tetragonal RbZnAlP2 [#119] / r2SCAN / theoretical minimum direct energy gap: 1.34 eV
tetragonal CsCdNbTe4 [#82] / HSE06 / theoretical minimum direct energy gap: 1.90 eV
Sr8Sb4H2O [I4/mmm] / HSE06 / theoretical minimum direct energy gap: 1.62 eV
trigonal Gd2SnSe2I4 [#164] / r2SCAN+rVV10 / theoretical minimum direct energy gap: 2.06 eV